DFT results

When RhIr3 in P-6m2 is calculated with r²SCAN, the volume is 14.1 Å³ per atom.
We ran PBE0 on CuSi₁₅N₃₂ in R3̄ and found that its density is 4.45 g/cm³ and its energy above competing phases is 437 meV/atom.
We ran r²SCAN on the (10-13) surface of SrPd2In in P63/mmc and found that its work function is 3.47 eV.
We ran r²SCAN on ThN in P4/nmm and found that its shear modulus is 28 GPa and its Young's modulus is 68 GPa.
We ran G0W0 with spin-orbit coupling on In₅As₃S₃ in Pmm2 and found that its calculated band gap is 1.14 eV.
When InGeSe in R-3m is calculated with QSGW with the vertex, the band gap by QSGW with the vertex is 1.08 eV and the least direct gap by QSGW with the vertex is 1.08 eV.
We ran r²SCAN on LiMn₂Al₈ in Cm and found that its largest atomic moment is 2.55 μB, its magnetisation is 0.00 T, its size of the spin polarisation at Fermi level is 0.00 % and its lead of parallel spins over the best other order is -62 meV per magnetic atom.
We ran r2SCAN+rVV10 on the (101̄0) surface of NiAuBi₂ in P3̄m1 (no spin) and found that its surface energy is 0.79 J/m².
When chalcopyrite-type CuPN₂ is calculated with HSE, the formation energy is -0.26 eV per atom.
We ran r²SCAN on the (111̄) surface of double perovskite Ca₂InTaO₆ and found that its surface energy is 1.37 J/m².
We ran HSE on Bi2(TeO3)3 in P21/c and found that its formation energy is -1.02 eV per atom.
We ran a search for surface states (r2SCAN) on anglesite (PbSO4) in Pnma (face: (0 0 1)) and found that its calculated part of the gap that surface states fill is 0.16 eV, its calculated reach of filled surface states into the gap is 0.16 eV and its calculated reach of empty surface states into the gap is 0.00 eV.